DFT results

formula  symmetry  functional  bulk modulus [GPa]
Ca6RuPd2  P-62m  r²SCAN  43